Computed values

We ran r2SCAN+U on the (1 1 1) surface of Cs2CoF6 (space group Fm-3m) (Cs termination above 3 F) and found that its outward relaxation of surface Cs atoms relative to the slab center is -0.09 Å.
When the (100) surface of Sr6FeIr2O12 (space group C2/m) (ending in half a plane of Fe over Sr) is calculated with DFT (r2SCAN), the outward relaxation of surface Fe atoms relative to the slab center is -0.37 Å.
We ran DFT (r2SCAN) on the (0 1 0) surface of Fe8Al2Si (space group C2/m) (Fe8Al2Si termination above Fe8Al2Si) and found that its outward relaxation of surface Al atoms relative to the slab center is 0.08 Å and its outward relaxation of surface Si atoms relative to the slab center is -0.10 Å.
When the (10-10) surface of MgRu2O6 (space group P321) (O termination above 2 O and MgRu) is calculated with DFT (r2SCAN), the outward relaxation of surface O atoms relative to the slab center is 0.02 Å.
We ran DFT (r2SCAN) on the (1 0 0) surface of Ti6Mn5Pt (space group Immm) (Ti6Mn5Pt termination above Ti6Mn5Pt) and found that its outward relaxation of surface Pt atoms relative to the slab center is -0.07 Å, its outward relaxation of surface Mn atoms relative to the slab center is -0.05 Å and its outward relaxation of surface Ti atoms relative to the slab center is 0.22 Å.
When the (100) surface of NiFeO(PO4) (space group Pnma) (ending in O over FeO2P) is calculated with r2SCAN+U, the outward relaxation of surface O atoms relative to the slab center is 0.20 Å.
When the (0 0 1) surface of stannite Cu2CdGeS4 (a half-occupied layer of Cu termination above 2 S) is calculated with DFT (r2SCAN), the outward relaxation of surface Cu atoms relative to the slab center is -1.01 Å.
When the (1 1 0) surface of L21 YPd2In (YPd2In termination above YPd2In) is calculated with DFT (r2SCAN), the outward relaxation of surface Y atoms relative to the slab center is 0.08 Å, the outward relaxation of surface Pd atoms relative to the slab center is -0.17 Å and the outward relaxation of surface In atoms relative to the slab center is 0.01 Å.